- 2H-Te2V [P6_3/mmc]: r2SCAN+D4 maximum atomic magnetic moment μ_max 1.23 μB, μ_0M_s 0.00 T, E(lowest non-FM order) − E(FM) -4 meV per magnetic atom
- Mg2PbBi2 [P-3m1]: r2SCAN+rVV10 total magnetic moment per atom 0.0 μB/atom
- Ca2TeBrCl [R3m]: HSE06+D3 mean atomic volume 29 A^3/atom
- AlCuO2 [I-4m2]: r²SCAN a-axis lattice thermal conductivity at 300 K (r2SCAN, phonon BTE) 27.94 W/(m K), lattice thermal conductivity along the b axis at 300 K (BTE, r2SCAN) 27.94 W/(m K), phonon thermal conductivity along the c axis at 300 K from r2SCAN Boltzmann transport calculations 27.79 W/(m K), phonon mean free path at which the normalized cumulative κ_L reaches 0.5 (BTE with r2SCAN, T = 300 K) 34.1 nm, κ_L (avg., isotopically pure, 300 K, r2SCAN-BTE) 28.22 W/(m K), four-phonon contribution to the total scattering rate of heat-carrying phonons at 300 K (BTE, r2SCAN) 18.9 % [expt.: AlCuO2 (delafossite, R-3m): thermal conductivity = 3.5 W/(m K) (298 K, bulk material)]
- (001) Al3La3LiSe14Y3 surface [P1]: r2SCAN+rVV10 surface energy per unit area 0.8 J m⁻²
- AlAsSi8 [R3m]: r²SCAN elastic shear modulus 62 GPa, Young modulus 152 GPa
- beta-O2Se: r2SCAN+rVV10 D_calc 4.41 g/cm³, energy relative to competing phases -194 meV atom⁻¹, E_coh 3.55 eV/atom [expt.: O2Se (downeyite, P42/mbc): density = 4.161 g/cm³ (X-ray)]
- ErPt2 Laves phase: r²SCAN D_calc 16.87 g/cm³, energy relative to competing phases 58 meV atom⁻¹, density of states at the Fermi energy 0.53 per eV per atom